First-principles data

Formula; Functional; Remark; Nearest-neighbor Sn-Sn distance [Å]
Σ13 (320)[001] symmetric tilt grain boundary in β-Sn; r2SCAN meta-GGA; "r2SCAN puts another bulk phase lower; may depend on the cell's size"; 2.97